Calculations on orthorhombic Sr₃Zr₂TiO₉ (space group Cmmm) with MACE-MPA-0 (machine-learned potential) yield a mean atomic volume of 14.0 A^3/atom. With GFN1-xTB (tight binding), we obtain for monoclinic In₃Ga₂AlP₆ (space group Cm) an elastic Debye temperature θD of 324.3 K.